Calculated properties

1. K2P2O5F2 (space group C2/c): r2SCAN meta-GGA shear modulus G 10.2 GPa, modulus of elasticity 26.1 GPa, Poisson's ratio 0.28, density ρ 2.49 g/cm^3, incompressibility K 17.6 GPa, universal anisotropy index A^U 2.4
2. Co2Ra2CsF9 (space group R3m): r2SCAN+U E(VB) − E(VB−1) in the spin channel of the valence-band maximum 0.00 eV, energy spacing ΔE between the α- and β-spin valence-band tops 0.02 eV
3. Zn2Ni7Sc3 (space group R-3m): r2SCAN meta-GGA Vzz at the Zn nucleus -5.70 ×10²¹ V/m², asymmetry parameter η of the Zn EFG tensor 0.00, Zn quadrupolar coupling constant CQ (absolute value) 16.8 MHz, frequency of the uppermost Zn NQR line 5.05 MHz
4. PuSrCs2O6 (space group Fm-3m): r2SCAN with spin–orbit coupling valence-band spin splitting 0.00 meV, valence-band spin-splitting strength αv 0.00 eV Å, magnitude of the conduction-band spin splitting 0.00 meV, k-linear conduction-band spin-splitting coefficient 0.00 eV Å
5. MoY2Ba3O9 (space group Immm): r2SCAN meta-GGA Ba 5p electron count per atom (filled states) 5.9, barycentre of the filled part of the Ba 5p band referenced to the valence band edge Ev -11.57 eV, Y 4d electron count per atom (filled states) 1.3, barycentre of the filled part of the Y 4d band referenced to the valence band edge Ev -2.60 eV, Mo 4d electron count per atom (filled states) 3.3, barycentre of the filled part of the Mo 4d band referenced to the valence band edge Ev -4.81 eV
6. FeIr3Zn2 (space group Cmmm): r2SCAN meta-GGA single-crystal elastic constant C11 410 GPa, single-crystal elastic constant C12 121 GPa, single-crystal elastic constant C13 196 GPa, single-crystal elastic constant C22 405 GPa, single-crystal elastic constant C23 193 GPa, single-crystal elastic constant C33 327 GPa
7. GaLiKI3 (space group P21/m): r2SCAN+rVV10 avg. Bader vol. (K) 22.8 Å^3, avg. Bader vol. (Li) 4.1 Å^3, avg. Bader vol. (Ga) 25.0 Å^3, avg. Bader vol. (I) 54.3 Å^3
8. GaNb4B2P (space group P-6m2): r2SCAN meta-GGA L* value 75, a* (CIELAB colour) 1, b* coordinate in CIELAB colour space 0.00, C* (CIELAB color) 1